{"formula": "Ge dangling bond (backed by three Ge) with added H near the interface of GeO2 on Ge(001) (model 2)", "case": "2.3 Å deep in Ge, measured from interface 1", "xc": "r²SCAN", "remark": "one site in one model; this method missed its lab check", "Ge-H bond length (charge state 0) [Å]": 1.534, "harmonic Ge-H stretch wavenumber (charge state 0) [cm-1]": 2072, "anharmonic Ge-H stretch wavenumber (charge state 0) [cm-1]": 2003, "harmonic Ge-D stretch wavenumber (charge state 0) [cm-1]": 1475, "anharmonic Ge-D stretch wavenumber (charge state 0) [cm-1]": 1440}
{"formula": "Ge dangling bond (backed by two Si and one Ge) with added H near the interface of SiO2 on relaxed Si0.75Ge0.25(001)", "case": "located in Si0.75Ge0.25, interface 1 at a distance of 0.9 Å", "xc": "r²SCAN", "remark": "one site in one model; this method missed its lab check", "Ge-H bond length (charge state 0) [Å]": 1.534, "harmonic Ge-H stretch wavenumber (charge state 0) [cm-1]": 2075, "anharmonic Ge-H stretch wavenumber (charge state 0) [cm-1]": 2006, "harmonic Ge-D stretch wavenumber (charge state 0) [cm-1]": 1478, "anharmonic Ge-D stretch wavenumber (charge state 0) [cm-1]": 1443}